Simulation summary

Q: What does HSE06 hybrid DFT give for S substituting for Se (next to 1 Mg and 3 Zn) in Mg2Zn2Se3Te (Cm) (1 in 12)?
A: The calculated widest gap near the Fermi level is 2.408 eV and the calculated gap between filled and empty levels is 2.408 eV.

Task: estimate the DFT (PBEsol) result for MoW6 (001) (I4/mmm) (11.0 Å thick).
Answer: work function 4.23 eV